nitrided SiO2 on the polar faces of 4H-SiC, C atom (bonded to 2 H at 1.09 Å and 2 Si at 1.93 to 1.97 Å; bonded to the added H; 1.3 Å into the amorphous SiO2 from the interface at the Si face (0001) of 4H-SiC) at interstitial H (charge 0; spin moment 1 μB; 1.5 Å into the amorphous SiO2 from the interface at the Si face (0001) of 4H-SiC) in a stack by PBEsol ΔSCF on HSE06 geometries (remark: atoms' shifts narrowly missed their lab check; one small model of the interface; the mean of any spin-split line; includes a wider rearrangement of the stack; atoms move off their sites) => core-level C 1s binding-energy shift (relative to the same atom without the defect) -0.02 eV
α-cristobalite SiO2(101) with 2.4 OSiMe3 and 2.4 OH per nm², C atom (in a molecule with no bond to the surface; bonded to 3 H and C; 0.5 Å below the adsorbate-free surface's top heavy atom) of intact adsorbed Hf(MeCp)2Me(OMe), coverage 0.61 per nm² by r²SCAN ΔSCF on r²SCAN+rVV10 geometries (remark: not checked against measurements; one of several forms of this termination) => core-level C 1s binding-energy shift (relative to C bonded to 3 H and C in gaseous Hf(MeCp)2Me(OMe), 1.50 Å from its heavy neighbour) -1.44 eV, initial-state part of the C 1s shift (relative to C bonded to 3 H and C in gaseous Hf(MeCp)2Me(OMe), 1.50 Å from its heavy neighbour) -0.56 eV, final-state (screening) part of the C 1s shift (relative to C bonded to 3 H and C in gaseous Hf(MeCp)2Me(OMe), 1.50 Å from its heavy neighbour) -0.88 eV
Ru(0001) with a quarter monolayer of atomic oxygen adsorbed at hcp hollows in a (2×2) arrangement, C atom (in C8H20N2Si; bonded to 3 C and N; C-C 1.52 to 1.53 Å, C-N 1.52 Å) of reacted SiH2(NHtBu)2 (split into C8H20N2Si (on O and Ru) and 2 × H (on Ru)), coverage 0.57 per nm² by PBEsol ΔSCF on r²SCAN+rVV10 geometries (remark: not checked against measurements; other products may be lower) => core-level C 1s binding-energy shift (relative to C bonded to N and 3 C in gaseous SiH2(NHtBu)2, after adding the adsorbate-free surface's work function) -0.25 eV
fluorinated (-111) face of monoclinic-phase HfO2 carrying 18.3 fluorine atoms per square nanometer, C atom (bonded to O and Co; C-O 1.18 Å, C-Co 1.67 Å) of intact adsorbed CoCp(CO)2, coverage 0.76 per nm² by HSE06 ΔSCF on r²SCAN+rVV10 geometries (remark: not checked against measurements; the surface is metastable, as it has a lower form; a bond of the surface opens; less sure, as electrons probably drifted into a level that the hole pulls down) => core-level C 1s binding-energy shift (relative to C bonded to O and Co in gaseous CoCp(CO)2) 0.23 eV
hydroxylated monoclinic ZrO2(-111), with 4.5 bridging OH per nm², C atom (in C6H16HfN2; bonded to 3 H and C; one of 2 alike) of the adsorbed product of the step O-H* + O-Hf(NEtMe)3* → (O)2Hf(NEtMe)2* + HNEtMe (earlier: Hf(NEtMe)4 binds at O-H and loses NEtMe as HNEtMe), coverage 0.75 per nm² by HSE06 ΔSCF on r²SCAN+rVV10 geometries (remark: not checked against measurements; the product may have lower forms) => core-level C 1s binding-energy shift (relative to C bonded to 3 H and C in gaseous Hf(NEtMe)4) -0.59 eV